| Formula | Symmetry | Theory | Result |
|---|---|---|---|
| CrCaF<sub>5</sub> | Immm | r²SCAN+U | electron effective mass m* 1.60 mₑ |
| Zr3Fe2Ge4 | C2/m | DFT-r2SCAN | Zr 4d partial density of states at the Fermi level per eV per Zr atom 0.46; Fe 3d partial density of states at the Fermi level per eV per Fe atom 0.68; Ge 4s partial density of states at the Fermi level per eV per Ge atom 0.014; Ge 4p partial density of states at the Fermi level per eV per Ge atom 0.093 |
| Mo<sub>5</sub>V<sub>6</sub>As | Immm | DFT-r2SCAN | number of electrons in occupied 3d states per V atom 3.9; DOS-weighted average of E − E<sub>F</sub> over occupied V 3d states -1.85 eV; number of electrons in occupied 4d states per Mo atom 5.4; DOS-weighted average of E − E<sub>F</sub> over occupied Mo 4d states -2.35 eV; number of electrons in occupied 4s states per As atom 1.6; DOS-weighted average of E − E<sub>F</sub> over occupied As 4s states -12.63 eV |
| CuV2O6 | C2/c | DFT-r2SCAN | band gap pressure coefficient -4.9 meV/GPa; theoretical volumetric deformation potential of the energy gap 0.31 eV; theoretical V(∂E<sub>g</sub>^dir/∂V) 0.31 eV; normalized volume derivative of the magnetic moment, (V/M)(dM/dV) 0.02; B 63.3 GPa |
| ZrSc<sub>5</sub>N<sub>4</sub> | C2/m | DFT-r2SCAN | absorption cross section per particle volume (C<sub>abs</sub>/V) for a small sphere immersed in water, 400 to 700 nm 28 μm²/μm³; absorption cross section per particle volume (C<sub>abs</sub>/V) for a small sphere immersed in water, 700 to 1350 nm 8.4 μm²/μm³ |
| Co<sub>3</sub>Nb<sub>3</sub>N | Fd-3m | DFT-r2SCAN | average net Bader charge per Nb atom 1.10 e; average net Bader charge per Co atom -0.51 e; average net Bader charge per N atom -1.79 e |
| Np<sub>2</sub>LaNa<sub>3</sub>Te<sub>6</sub> | C2/m | r²SCAN+rVV10 | zz component of the La electric-field-gradient tensor in its principal axis system 1.59 ×10²¹ V/m²; (V<sub>xx</sub> − V<sub>yy</sub>)/V<sub>zz</sub> at the La site 0.16; unsigned quadrupole coupling constant (QCC) of La 7.94 MHz; highest ν<sub>NQR</sub>(La) 1.70 MHz |
| Cd<sub>3</sub>Lu | Cmcm | DFT-r2SCAN | absorption cross section per particle volume (C<sub>abs</sub>/V) for a small sphere immersed in water, 400 to 700 nm 17 μm²/μm³; absorption cross section per particle volume (C<sub>abs</sub>/V) for a small sphere immersed in water, 700 to 1350 nm 4.8 μm²/μm³ |
| ThRh2 | P63/mmc | DFT-r2SCAN | formation energy per atom -0.8 eV/atom |
| BaPd2GaSb | P4/nmm | DFT-r2SCAN | hyperbolic spectral bandwidth Δ(ħω) 0.00 eV; average interband contribution to Im(ε) in the 800–2500 nm range 32 |
| UTl<sub>2</sub>Te<sub>3</sub> | C2/m | r²SCAN+rVV10 | net spin moment 0.0 Bohr magnetons per atom |
| Rh<sub>5</sub>Mg<sub>4</sub>Y | P4/mmm | DFT-r2SCAN | elastic stiffness constant C<sub>11</sub> 185 GPa; elastic stiffness constant C<sub>12</sub> 91.1 GPa; elastic stiffness constant C<sub>13</sub> 87.3 GPa; elastic stiffness constant C<sub>33</sub> 208 GPa; elastic stiffness constant C<sub>44</sub> 61.1 GPa; elastic stiffness constant C<sub>66</sub> 69.8 GPa |
| Nb<sub>2</sub>Ta<sub>4</sub>C<sub>5</sub> | C2/m | DFT-r2SCAN | average Bader volume of Ta 12.7 Å^3; average Bader volume of Nb 12.3 Å^3; average Bader volume of C 11.5 Å^3 |
| C<sub>24</sub>H<sub>36</sub>N<sub>2</sub>NiO<sub>8</sub> | P1 | r²SCAN+rVV10 | local magnetic moment on Ni 1.62 μB |
| Au<sub>6</sub>MgSc<sub>2</sub> | C2/m | DFT-r2SCAN | Sc 3d partial density of states at the Fermi level per eV per Sc atom 0.86; Au 5d partial density of states at the Fermi level per eV per Au atom 0.058 |
| CrAlY<sub>2</sub>O<sub>6</sub> | P2<sub>1</sub>/c | r²SCAN+U | electron DOS mass m<sub>de</sub> 5.5 mₑ; conduction band effective density of states N<sub>c</sub> at 300 K 3.3e+20 cm^-3; gap to the next-higher conduction band in the same spin channel 0.00 eV; m<sub>h</sub>* 5.8 mₑ; hole DOS effective mass 5.1 mₑ; effective valence band density of states (300 K) 2.9e+20 cm^-3 |